At the r²SCAN+rVV10 level, Y2Cu2Zn (Immm) (remark: the magnetic order is undecided) shows a magnetization M of 0.1 μ_B/atom. According to r²SCAN, Ta$_{9}$Ni$_{2}$S$_{6}$ (No. 189) has a cell volume per atom of 18 Å3/atom.